Computed values

r2SCAN with HSE06 band edges run on ordered In0.5Al0.5P (space group P-4m2), cadmium on the indium site, μi = μi(pure element) for every species (remark: not checked against measurements) finished: formation energy with Fermi level in mid gap = 0.62 eV, most stable charge with Fermi level in mid gap = -1 e
rev-vdW-DF2 run on Al(N(CH3)2)Cl* and Cl* formation from Al(N(CH3)2)Cl2* on the RuAl(110) surface terminated by aluminum and ruthenium (remark: this method puts whole depositions too far uphill) finished: reaction energy (each species adsorbed separately) = 0.12 eV
optB88-vdW//rev-vdW-DF2 run on Ti(CH3)Cl3 adsorbed on Al-terminated Al3Ti(110) precovered with 3.6 CH3CH(CH2)CH3 per nm², 1.4 nm² cell (remark: the same calculation in rev-vdW-DF2 missed its lab check on clean surfaces; it binds differently on the clean surface) finished: change in adsorption energy from the clean surface (positive if weaker) = 1.48 eV
HISS + one-dimensional multiphonon theory with HSE06 coupling run on α-Al2O3 (space group R-3c), carbon on the oxygen site adjacent to the oxygen vacancy, net magnetization 1 μB (q = +3), 0 μB (q = +2) (remark: it has rearranged away from the named sites; one charge is never the lowest (negative U); the repulsion is overstated; such values missed their lab check badly, and real capture can be far faster) finished: direct multiphonon capture cross-section at 300 K (hole capture at charge +2) = 1.3e-23 cm²
r²SCAN run on Ta2N (space group P-31m), vacancy-assisted indium migration, occupying the Ta lattice site, associated with a missing Ta atom finished: Bader charge of In (at the transition state) = 0.43 e, magnetic moment of In (at the transition state) = 0 μB, relaxation volume (at the transition state) = 3.4 Å³, shortest In-N distance (at the transition state) = 2.30 Å, shortest In-Ta distance (at the transition state) = 2.88 Å
r²SCAN run on amorphous InZnO_x (In/Zn = 2/1), In atom (bonded to 6 O; 3.04 Å from the defect) at interstitial H (charge -1; as a hydroxyl; nearest metals Zn at 2.4 Å, In at 2.5 Å, Zn at 2.8 Å, Zn at 2.8 Å and Zn at 2.9 Å) (remark: such values missed their lab check, which had only other elements; a learned potential made the glass; it may ionize in a larger cell; metals trap two of the electrons, and in HSE06 such forms are almost never as stable as charge +1; includes a lasting rearrangement of the glass) finished: quadrupole coupling C_Q of ¹¹⁵In = -219 MHz, field-gradient asymmetry η = 0.70
PBE0-D3(BJ) on r2SCAN+rVV10 geometries run on a-ZnSnO3, reaction Sn-O + NH3 → Sn-NH2 + H-O of one molecule with one Sn-O bond, one representative site: d(Sn–O) = 2.04 Å, attacked Sn neighbors 6 O, leaving O neighbors 2 Sn + 1 Zn, ∠Sn–O–X = 127°, 128° from this bond (remark: the same calculation in r2SCAN+rVV10 missed its lab check on reaction energies; a learned potential made the glass; other bonds change too; the search is unsure in glasses with a metal; includes a lasting rearrangement of the glass) finished: reaction energy (from the free gas and the empty glass, negative if favourable) = 1.09 eV
HSE06 on r2SCAN geometries run on BAs (F-43m) with Te replacing 1.56% of the As atoms (5.7×10²⁰ cm⁻³), neutral dopants in a periodic supercell, undoped r2SCAN lattice parameters, without SOC (remark: this method missed its lab check) finished: Fermi level above the valence band edge = 1.976 eV, optical effective mass of the electrons = 0.326 m_e, unscreened plasma energy = 1.55 eV
HSE run on wurtzite AlN (space group P63mc), Si on Al's site next to Ti on Al's site, charge 0, spin 1, about C1 symmetry, nucleus: Al with 4 N at 1.83 to 1.97 Å, 3.14 Å from the atom with the most spin (remark: the isotropic part lacks core polarization) finished: principal ²⁷Al hyperfine value (smallest in size) = 6.59 MHz, principal ²⁷Al hyperfine value (middle in size) = 6.94 MHz, principal ²⁷Al hyperfine value (largest in size) = 8.74 MHz
ωB97M-V//ωB97X-D3(BJ) run on product complex for the gas-phase ligand-exchange reaction Ir(CH3)3F3 + Al(CH3)3 → Ir(CH3)4F2 + Al(CH3)2F, 2S+1 = 2 (remark: not checked against measurements; strong spin-orbit coupling is left out) finished: enthalpy at 298 K relative to the separated reactants = -317.2 kJ/mol
r²SCAN run on HfSiO4 (space group I41/amd), lanthanum on the hafnium site adjacent to nitrogen on the oxygen site, charge 0, Cs symmetry, local vibrational mode: the only one, mainly a stretch of Si-N, in a phonon gap (remark: its lab check passed, but had no case like this) finished: isotope shift of the harmonic wavenumber (¹⁵N in place of ¹⁴N at the defect's N) = -21.0 cm-1, isotope shift of the harmonic wavenumber (³⁰Si in place of ²⁸Si at a Si 1.76 Å from the defect's N) = -5.8 cm-1
optB88-vdW//rev-vdW-DF2 run on reaction H2O2* → 2 OH* on Ir(111) precovered with 2.5 Me-amd per nm², 1.61 nm² cell, Me-amd: N,N'-dimethylacetamidinate (remark: the same calculation in rev-vdW-DF2 missed its lab check on clean surfaces' barriers; any barrier to entering the layer is left out) finished: energy of the transition state relative to the gas-phase reactant = -0.79 eV
RPBE run on Ge (space group P63/mmc), hexagonal-diamond structure, in tension along [0001], other stresses relaxed finished: true tensile stress (at 15% tensile strain) = 11.0 GPa, true tensile stress (at 16.4% tensile strain) = 11.1 GPa, true tensile stress (at 17.5% tensile strain) = 11.0 GPa, true tensile stress (at 18.8% tensile strain) = 10.9 GPa, true tensile stress (at 20% tensile strain) = 10.5 GPa
DD-r2SCAN run on rutile SnO2 (space group P42/mnm), calcium on the tin site, lowest-energy structure taken separately for each charge (remark: not checked against measurements) finished: transition level above valence band (0/-1) = 1.55 eV, pressure coefficient of the transition level's height above the valence band (0/-1) = -2 meV/GPa, pressure coefficient of the transition level's depth below the conduction band (0/-1) = 56 meV/GPa
RPBE//r2SCAN+rVV10 run on α-quartz SiO2(0001), F coverage 9.7 nm⁻², following replacement of 2.1 O nm⁻² with 2 F per replaced O, removal of one surface atom as SiF4(g), 1.44 nm² surface cell (remark: not checked against measurements; an upper bound) finished: removal energy (at the easiest site found, with any ligands taken from the surface) = 0.66 eV
PBEsol ΔSCF on r2SCAN+rVV10 geometries run on fluorinated monoclinic HfO2(001), with 7.6 bridging F per nm², F atom (bonded to C, and to Hf of the surface) of intact adsorbed CF4, coverage 0.95 per nm² (remark: its lab check passed, but had no case like this; one of several forms of this termination; the surface is metastable, as it has a lower form) finished: core-level F 1s binding energy (from the vacuum level of the adsorbate-free surface, calibrated to one measured line) = 694.69 eV